DFT results

| crystal | case | theory | remark | ⁶⁷Zn C_Q [MHz] |
|---|---|---|---|---|
| InGaZnO4 in the amorphous state | Zn atom (bonded to 4 O; 2.58 Å from the defect) at an O vacancy holding two H (charge +2; as one H on metal and a hydroxyl; the missing O was bonded to 1 Ga and 3 Zn; nearest metals Zn at 1.8 Å, Zn at 1.9 Å, Zn at 2.7 Å, Ga at 3.1 Å and In at 3.4 Å) | HSE06 on r²SCAN geometries | such values missed their lab check; a learned potential made the glass | 36.9 |